Calculated properties

rev-vdW-DF2 predicts that the reaction Ni(Me-amd)2* → Ni(CH3NC(CH3)NCH2)(Me-amd)* + H* on Ni/Si-terminated NiSi(111) precovered with 2.6 H per nm² (1.54 nm² cell, Me-amd: N,N'-dimethylacetamidinate) (remark: this method missed its lab check on clean surfaces' barriers) has an activation barrier from the adsorbed reactant of 1.03 eV, an energy of the transition state relative to the gas-phase reactant of -3.48 eV and an energy of the transition state less that on the clean surface, both relative to the gas of -0.01 eV. optB88-vdW//rev-vdW-DF2 predicts that the Rh(cod)(Cp)* → Rh(cyclo-CCH₂CH₂CHCHCH₂CH₂CH)(Cp)* + H* step on Rh(211) (cod: 1,5-cyclooctadiene) (remark: the same calculation in rev-vdW-DF2 missed its lab check; an adsorbate's ring lies on the surface, and has nearly left its metal) has an activation barrier from the adsorbed reactant of 0.42 eV.